DFT results

Calculations on a Hg-for-Si substitution in β-silicon nitride [#176] (charge 0, spin 1, about Cs symmetry, nucleus: Hg with 4 N at 2.04 to 2.16 Å, part of the defect, 2.16 Å from the atom with the most spin) with HSE (remark: the isotropic part lacks core polarization) yield an A_iso(¹⁹⁹Hg) of -521 MHz and an anisotropic ¹⁹⁹Hg hyperfine constant b (A∥ = a + 2b) of 46.5 MHz.
With r²SCAN on HSE06 geometries, we obtain for a Hg-for-Mg substitution in magnesium oxide (charge -1, spin 1/2, about Oh symmetry, nucleus: Hg with 6 O at 2.36 Å, part of the defect and with the most spin) (remark: the isotropic part lacks core polarization) an A_iso(¹⁹⁹Hg) of 25541 MHz and an anisotropic ¹⁹⁹Hg hyperfine constant b (A∥ = a + 2b) of 0.00 MHz.
Calculations on a Hg-for-Ti substitution in tetragonal strontium titanate [#140] (charge -1, spin 1/2, about C1 symmetry, nucleus: Hg with 6 O at 2.09 to 2.26 Å, part of the defect and with the most spin) with DD-PBE0 on HSE06 geometries (remark: this charge is never the stable one; some of the distortion may be the host's own; the isotropic part lacks core polarization) yield an A_iso(¹⁹⁹Hg) of -1432 MHz and an anisotropic ¹⁹⁹Hg hyperfine constant b (A∥ = a + 2b) of -160 MHz.